At the HSE06-D3(BJ)//r2SCAN+rVV10 level, the reaction Si-H* + Si2Cl6 → Si-Cl* + SiH(SiCl3)Cl2 on 2×1-reconstructed Si(100) with both atoms of each dimer terminated by one H apiece (1.18 nm² of surface per supercell) (remark: not checked against measurements) shows a ΔE_rxn (separated reactants → adsorbed products) of -0.58 eV, an E(separated products) − E(separated reactants) of -0.03 eV and a by-product desorption energy of 0.55 eV.
According to HSE06-D3(BJ)//r2SCAN+rVV10, the reaction Hf(NMe2)3* → Hf(NMe2)2* + NMe2* (further dissociation; following Hf(NMe2)4 → Hf(NMe2)3* + NMe2*; the grafted Hf is bonded to three O of the surface) on bare m-ZrO2(-111) (slab model with a 1.33 nm² lateral cell) (remark: not checked against measurements) has an E_rxn of 1.22 eV.